Crystal  Space group  System  Method  Remark  Result
ordered RbMg₀.₅Cd₀.₅F₃  P4/mmm  Br dopant on a F site (next to 2 Cd), 1 in 18  r²SCAN  -  substitutional energy 3.46 eV
LaCuCoP2  I-4m2  (100) surface, 7.9 Å film  HSEsol  -  vacuum work function 3.93 eV
YAgSeTe  Cmm2  neutral Se-on-Ag antisite defect, 32-atom cell  r²SCAN  -  calculated largest spacing between adjacent energy levels near the Fermi level 0.983 eV; calculated occupied-unoccupied gap 0.000 eV
Pd5SnSe  P4/mmm  -  rev-vdW-DF2  -  electronic DOS in a window of about ±0.4 eV centered on the Fermi energy 0.574 states/eV per atom
ordered Ba₀.₅Sr₀.₅Al₂O₄  P1  -  HSE06+BSE  -  refractive index at 589 nm including excitonic effects 1.784
ordered Ga₀.₄Al₀.₆P₀.₂As₀.₈  R3m  -  LDA  -  calculated E_g^dir 0.989 eV
Y₃Al₂N₅  Immm  -  SevenNet-0 (machine-learned potential)  -  max. Γ phonon freq. (computed cell) 655.1 cm⁻¹
WAl  P4/nmm  (110) facet, 11.5 Å film  PBEsol  -  electronic DOS in a window of about ±0.2 eV centered on the Fermi energy 0.462 states/eV per atom
ZrRuCo₂B  P4/mmm  neutral Co vacancy, 30-atom cell  PBEsol+DMFT  -  largest screened d-shell local moment in the paramagnetic phase 0.356 μ_B; maximum equal-time d-shell moment 1.489 μ_B
TiCo₈  I4/mmm  -  EAM (force field)  -  mean atomic volume 11.8 Å³/atom
Ta₂Rh₅Ni  Pbam  Fe dopant on a Ni site, 1 in 4  PET-OMat-S (machine-learned potential)  -  substitutional energy 0.39 eV
Y₄Co₃Zn  Pmm2  neutral Zn-on-Co antisite defect (site 2 of 3), 32-atom cell  r²SCAN  doubtful: the result may have an error that comes from the set-up or the analysis  average outward breathing displacement of the defect's nearest neighbours 0.016 angstrom
Sc₄Ir₃  R-3m  (0001) facet, 7.3 Å film  mBEEF  -  electronic DOS in a window of about ±0.2 eV centered on the Fermi energy 0.602 states/eV per atom
Rb₄PtAs₂  R-3m  -  r²SCAN  -  unit-cell parameter a 5.870 angstrom; unit-cell parameter c 28.22 angstrom
MgY₂HfO₆  P2₁/c  -  MACE-MPA-0 (machine-learned potential)  -  bulk modulus B 145 GPa
Y₄As₃Te  Pmmm  neutral Y vacancy (site 2 of 3), 32-atom cell, from the pure elements  r²SCAN  -  energy of formation 3.65 eV